{"compound": "CsFeCl3·2H2O", "space_group": "Pcca, No. 54", "method": "r²SCAN+U", "dE_g/dP [meV/GPa]": -5.4, "calculated dE_g/d ln V [eV]": 0.10, "calculated direct-gap volume deformation potential aV [eV]": 0.06, "normalized volume derivative of the magnetic moment, (V/M)(dM/dV)": 0.00, "K [GPa]": 19.1}
{"compound": "roquesite (CuInS2)", "method": "DFT (r2SCAN)", "dE_g/dP [meV/GPa]": 42.4, "calculated dE_g/d ln V [eV]": -3.12, "calculated direct-gap volume deformation potential aV [eV]": -3.12, "K [GPa]": 73.6, "experiment": "bulk modulus 71.1 GPa (chalcopyrite)"}